Simulation summary

With GW (G0W0@r²SCAN), we obtain for In3Ga5P2As6 in R3m, rhombohedral (+1.2% [1-100]/[0001] shear strain) a calculated band gap of 0.78 eV.

With PBEsol+D3(BJ), we obtain for Cs2RbKCl4 in P2/m, monoclinic a formation energy of -2.29 eV per atom.